Simulation summary

SCAN gives TaNbC2 (R-3m) (remark: doubtful: it includes the strain energy of another functional's geometry) a formation energy from the elements of -0.65 eV/atom.
DFT (PBEsol) gives Ti2AlCuO6 (R3, No. 146) a K0 of 209 GPa.
SevenNet-0 (machine-learned potential) gives Hf2SnBaO6 (P4/mmm, No. 123) a volume per atom of 14.5 Å^3/atom.
r2SCAN meta-GGA gives ordered Hf0.5Zr0.5O2 (R-3m, No. 166) a volume per atom of 10.8 Å^3/atom.